Computed values

| Compound | Symmetry | System | Method | Cell volume per atom [Å³/atom] |
|---|---|---|---|---|
| GaAlPSb | Pmm2 | biaxially strained by +3% in the (010) plane | PET-MAD-S 1.6 (machine-learned potential) | 25.6 |